Simulation summary

Calculations on a (0 1 0) slab of germania (space group #33) (O termination above Ge, O and O) with DFT-r2SCAN yield an occupied surface-state energy relative to the VBM of 1.62 eV and a scalar surface stress ½ Tr f (positive if tensile) of 0.1 N/m.

Calculations on a (1 0 0) slab of beta-trisodium hexahydroaluminate (space group #225) (H termination above 2 Na and, on the other side, NaAlH4 termination above H) with DFT-r2SCAN yield an occupied surface-state energy relative to the VBM of 0.13 eV and a half the trace of the mean surface stress tensor (tensile positive) of 0.5 N/m.